Computed values

| compound | space group | system | observed | method | remark | result |
|---|---|---|---|---|---|---|
| hexagonal tungsten monocarbide | - | (0001) in-plane biaxial strain of +1% | unstrained WC (P-6m2): band gap 0 eV (a metal, no gap) | GGA-PBE | - | computed bandgap energy 0.00 eV |
| Co2Pd2SiGe | No. 187 | - | - | r²SCAN | not the ground state | density of states within about 0.2 eV of the Fermi energy 0.367 states/eV per atom; near-EF spin polarization -28.40 %; largest local magnetic moment (spin contribution) 1.582 Bohr magnetons |
| Ag2H2PCl | No. 6 | (100) in-plane biaxial strain of +1% | - | PBE+D3(BJ) | - | distance from Cl to its farthest first-shell neighbor 1.396 Å |
| PtCu5 | No. 12 | - | - | GGA-PBE | - | average nearest-neighbor distance at the 12-coordinate Cu site 2.617 Å |
| ScFeTe3 | No. 221 | - | - | GGA-PBE | - | computed bandgap energy 0.00 eV |
| Mo2Ni | P-3m1 | - | - | MACE-MPA-0 (machine-learned potential) | without LO-TO splitting | maximum zone-center phonon frequency (no LO-TO splitting) 152 cm-1 |
| NbW | No. 65 | pressurized to 9 GPa | - | GGA-PBE | - | wavenumber of the lowest-lying optical phonon at the Brillouin zone centre (negative if imaginary) 168.1 cm-1 |
| Ti2NbVS8 | No. 47 | - | - | SevenNet-0 (machine-learned potential) | - | atomic volume 19.5 Å3/atom |
| sinoite (disilicon dinitride oxide) | - | (001) in-plane biaxial strain of +3% | - | WC | doubtful: it includes the strain energy of another functional's geometry | strain energy 25.65 meV per atom |
| Ga2AlP3 | I-4m2 | -1% biaxial strain in the (110) plane | - | GGA-PBEsol | - | strain energy 1.848 meV per atom; mean in-plane stress σ∥ (positive = tensile) -1.402 GPa |
| LiGa2 | No. 225 | - | - | r2SCAN+D3(BJ) | without LO-TO splitting | maximum zone-center phonon frequency (no LO-TO splitting) 447 cm-1 |
| Al2PAs | R3m | - | - | GGA-PBEsol | - | wavenumber of the lowest-lying optical phonon at the Brillouin zone centre (negative if imaginary) 85.22 cm-1 |
| 2H-molybdenum(IV) telluride | - | - | - | rev-vdW-DF2 | - | harmonic mean of the directional hole effective masses 1.500 m0 |
| NiAs-type molybdenum mononitride | No. 194 | (0001) in-plane biaxial strain of +1% | - | GGA-PBEsol | - | density of states within about 0.2 eV of the Fermi energy 0.459 states/eV per atom; average vF 6.983 10⁵ m/s; strain energy 3.974 meV per atom; mean in-plane stress σ∥ (positive = tensile) 6.667 GPa |
| ZnB2CSi | No. 31 | pressurized to 4.5 GPa | - | GGA-PBE | - | density of states within about 0.2 eV of the Fermi energy 0.131 states/eV per atom |
| KCd4P3 | No. 166 | (0001) in-plane biaxial strain of -3% | - | LDA | - | computed bandgap energy 0.00 eV |
| FeAuB8 | No. 12 | - | - | PET-OMat-S (machine-learned potential) | - | wavenumber of the lowest-lying optical phonon at the Brillouin zone centre (negative if imaginary) 51.09 cm-1 |
| B2 ZrRu | No. 221 | - | - | SCAN | - | elastic stiffness c44 75.74 GPa; VRH Poisson's ratio 0.293; longitudinal sound velocity vl (polycrystalline) 5.881 km/s; isotropic aggregate VS 3.183 km/s; θD from the mean sound velocity 410.2 K |
| rutile SnO2 | P42/mnm | +2% biaxial strain in the (001) plane | - | rigid-ion Morse (force field) | - | strain energy 11.77 meV per atom; mean in-plane stress σ∥ (positive = tensile) 7.617 GPa |
| TaNbC2 | No. 187 | - | - | PET-OMat-S (machine-learned potential) | - | atomic volume 13.3 Å3/atom |
| Cd2Hg2S2TeSe | No. 6 | - | - | Stillinger-Weber (force field) | - | atomic volume 27.7 Å3/atom |
| BaFe2NbO6 | No. 146 | - | - | SevenNet-0 (machine-learned potential) | - | Voigt–Reuss–Hill shear modulus 28.33 GPa; Young's modulus (Voigt–Reuss–Hill average) 77.17 GPa; elastic stiffness c11 154.6 GPa; elastic stiffness c12 75.96 GPa; elastic stiffness c13 58.85 GPa; elastic stiffness c33 144.7 GPa |
| SnSi3Ge4 | No. 215 | - | - | GGA-PBEsol | - | Voigt–Reuss–Hill shear modulus 47.52 GPa; Young's modulus (Voigt–Reuss–Hill average) 117.1 GPa; elastic stiffness c11 120.0 GPa; elastic stiffness c12 49.17 GPa; elastic stiffness c44 57.88 GPa |
| γ-titanium monoaluminide | - | - | - | PBEsol+SOC | - | density of states within about 0.2 eV of the Fermi energy 0.937 states/eV per atom; average vF 3.583 10⁵ m/s |
| Li4YTaO6 | No. 5 | - | - | GGA-PBEsol | - | wavenumber of the lowest-lying optical phonon at the Brillouin zone centre (negative if imaginary) 96.07 cm-1 |
| calcium metavanadate | No. 12 | uniaxial strain ε = +1% along [001] | - | r²SCAN | - | computed bandgap energy 3.15 eV |
| SnGeO4 | No. 65 | +3.6% shear, axes [001] and [010] | - | GGA-PBE | without LO-TO splitting | maximum zone-center phonon frequency (no LO-TO splitting) 728 cm-1 |
| VCr3Si4 | No. 146 | (0001) in-plane biaxial strain of +1.6% | - | GGA-PBEsol | - | strain along the (0001) plane normal -1.121 % |
| GaS | P-6m2 | -1.5% biaxial strain in the (0001) plane | unstrained GaS (hexagonal layered, P63/mmc): smallest direct gap 3.1 eV | GW (G0W0@PBE) | - | computed smallest valence-to-conduction band gap at the same k-point 3.112 eV |
| MoReTe4 | No. 187 | - | - | GGA-PBE | - | density of states within about 0.2 eV of the Fermi energy 0.522 states/eV per atom; near-EF spin polarization 35.11 %; largest local magnetic moment (spin contribution) 0.540 Bohr magnetons |
| Pb4SSe2Te | No. 12 | uniaxial strain ε = +2% along [010] | - | PET-MAD-S 1.6 (machine-learned potential) | - | atomic volume 30.3 Å3/atom |
| zirconium orthogermanate | No. 115 | - | - | GGA-PBE | - | crystal density 5.719 g/cm3; average nearest-neighbor distance ⟨dNN⟩ 1.963 Å; unit-cell parameter a 3.468 Å; lattice parameter c 5.502 Å; average nearest-neighbor distance at the 4-coordinate Ge site 1.933 Å |